We ran HSE06 on a sheet of Pb4S3Se and found that its calculated energy gap is 1.4 eV.
We ran PBEsol on SrHfO3 [P4/mbm] (-4.5% biaxial strain in the (110) plane) (remark: doubtful) and found that its elastic strain energy is 76.92 meV/atom.